HfVSi (P4/nmm, #129) by r²SCAN -> formation energy per atom -0.78 eV atom⁻¹
Rh₃Ir₂Al₅ (R3̄m, #166) by r²SCAN -> formation energy per atom -1.12 eV atom⁻¹
Cu3PSe2S2 (Pmn21), (110) surface by r2SCAN+rVV10 -> surface energy γ 0.36 J/m^2
LiThSb₂ (I4/mmm, #139) by optB86b-vdW -> formation energy per atom -0.75 eV atom⁻¹
K₃LiTe (P6̄m2, #187) by r²SCAN -> crystal density 1.66 g/cc, E_hull (compound itself excluded from the hull) 61 meV per atom, atomisation energy per atom 1.98 eV atom⁻¹, density of states at the Fermi level 0.38 per eV per atom
RaNiO₃ (P6₃/mmc, #194), temperature: 300, mass of: Ra, mass: 137.3 by Boltzmann equation in r2SCAN, with Ra's mass set to 137.3 -> wave-like tunneling fraction of the lattice thermal conductivity at 300 K from the Boltzmann transport equation in r2SCAN with the mass of one element altered 1.39 %, four-phonon scattering fraction for heat-carrying modes at 300 K from the Boltzmann transport equation with r2SCAN and an altered atomic mass for one element 14.1 %, Λ50 at 300 K (phonon BTE, r2SCAN, mass of one element changed) 34.2 nm, BTE-calculated LTC along the a axis at 300 K using r2SCAN with one element assigned a different mass 4.16 W/mK, r2SCAN lattice thermal conductivity κ_lat in the b direction at 300 K from the Boltzmann transport equation with one element's mass altered 4.16 W/mK, c-axis lattice thermal conductivity at 300 K from the Boltzmann transport equation in r2SCAN with the atomic mass of one element altered 51.51 W/mK
Sr₃CaHgSi (P2₁/m, #11) by r²SCAN -> formation energy per atom -0.44 eV atom⁻¹
OsIr3Al4 (R-3m), (11-20) surface by r²SCAN -> vacuum work function 5.06 eV
SrCa(O2)2 (C2) by r²SCAN -> magnetic moment per atom 0.00 μB/atom
Bi2ZrTiO7 (P41) by r2SCANh -> formation energy per atom -2.49 eV atom⁻¹
CuZn₁₀Mn₁₃Te₂₄ (C222, #21) by r2SCAN+rVV10 -> crystal density 5.29 g/cc, E_hull (compound itself excluded from the hull) 32 meV per atom, atomisation energy per atom 3.13 eV atom⁻¹, density of states at the Fermi level 0.10 per eV per atom
Ti2B2C (Cmcm) by r²SCAN -> r2SCAN square-wire resistivity ρ (w = 8 nm, T = 300 K, any SOC correction included) 22.4 μΩ cm, electron Drude lifetime τD at T = 300 K from r2SCAN, with spin–orbit correction if any 27.8 fs, ρph(77 K) from Ziman's formula (r2SCAN, with any SOC correction) 0.32 μΩ cm, plasma frequency (r2SCAN, with any SOC correction) 4.00 eV, phonon-limited TCR at 300 K (r2SCAN, including any SOC correction) 0.527 % per K, ρ_max/ρ_min over directions (r2SCAN, SOC-corrected where applicable) 1.35